Computed values

Crystal & System & Functional & Remark & Result \\
\hline
ZB GaAs & Co interstitial, q = +1, 2 unpaired spins & HSE06 & - & on-site force constant of Co (in any direction) 3.2 eV/Å² \\
alpha-quartz SiO2 & complex of S on the O site and C on the O site, most stable geometry for each charge state & HSE06 & not checked against measurements & change in formation energy at a hydrostatic volume change of -1.5% (charge 0) 28 meV; change in formation energy at a hydrostatic volume change of +1.5% (charge 0) -16 meV; change in formation energy at -2% biaxial strain in the (001) plane (charge 0) 31 meV; change in formation energy at +2% biaxial strain in the (001) plane (charge 0) 36 meV; change in formation energy at -1% strain under uniaxial stress along [100] in the most favourable orientation (charge 0) -25 meV; change in formation energy at +1% strain under uniaxial stress along [100] in the most favourable orientation (charge 0) -51 meV \\